DFT results

formula  space group  method  remark  E_f [eV per atom]
Ca2ScRuO6  Fm-3m  rSCAN  not the ground state  -2.68
ScZrAl  P4/nmm  DFT (r2SCAN)  -  -0.33